Calculated properties

| Formula | Symmetry | Theory | Electron effective mass [electron masses] |
|---|---|---|---|
| ordered InSe0.5S0.5 | P2_1/m, #11 | HSE06+D3(BJ) | 0.15 |